Ca6S5Se (space group C2/m)
functional: DFT-PBEsol
remark: without LO-TO splitting
highest Γ-point phonon frequency: 274 cm⁻¹

AgIn2PS2 (space group I-4m2)
functional: DFT (LDA)
remark: without LO-TO splitting
highest Γ-point phonon frequency: 334 cm⁻¹

CuIn (space group P63/mmc)
functional: DFT (r2SCAN)
cell parameter a: 4.176 angstrom
length of lattice vector c: 4.925 angstrom
volumetric mass density: 7.963 g cm⁻³
average nearest-neighbor distance ⟨d_NN⟩: 2.585 angstrom
shortest bond length from Cu to its first coordination sphere: 2.462 angstrom
maximum distance from Cu to its first-shell neighbors: 2.707 angstrom

γ-TiCu (space group P4/nmm)
functional: SevenNet-l3i5 (machine-learned potential)
remark: without LO-TO splitting
highest Γ-point phonon frequency: 288 cm⁻¹

AlSbSiS (space group P3m1)
functional: PET-MAD-S 1.6+D3(BJ) (machine-learned potential)
E_form: -0.42 eV atom⁻¹

O6RuSrTe (space group #149), -2.4% uniaxial strain along [0001]
functional: DFT-PBEsol
maximum local spin moment: 1.231 μ_B
ΔE vs. the undeformed cell: 2.209 meV atom⁻¹
σ (uniaxial, tension positive): -2.063 GPa

Al6CuRu (space group #225)
functional: DFT-PBEsol
bulk modulus B: 128 GPa

In5GaSb6 (space group P31m)
functional: DFT-PBEsol
C44: 17.52 GPa
VRH Poisson's ratio: 0.290
Vickers hardness H_V from an empirical formula: 3.233 GPa
longitudinal acoustic velocity (polycrystalline average): 3.573 km s⁻¹
S-wave velocity of the polycrystalline material: 1.942 km s⁻¹
θ_D^el: 200.1 K

AgAlAu2 (space group #123)
functional: optB88-vdW
remark: doubtful: it includes the strain energy of another functional's geometry
E_form: -0.24 eV atom⁻¹

ordered ZnSe0.6S0.2Te0.2 (space group #8), +2% biaxial strain in the (001) plane
functional: r2SCAN0
calculated band gap E_g: 3.00 eV

HfPtSi (space group #216), at 2.5 GPa
functional: PET-MAD-S 1.6+D3(BJ) (machine-learned potential)
average lattice thermal conductivity at 300 K: 35.80 W m⁻¹ K⁻¹
directionally averaged lattice thermal conductivity at 300 K without isotope scattering: 37.29 W m⁻¹ K⁻¹

ordered AlTe0.25Se0.75At (space group #1)
functional: r2SCAN+D3(BJ)
remark: doubtful
hole effective mass (harmonic mean over directions): 0.598 m_0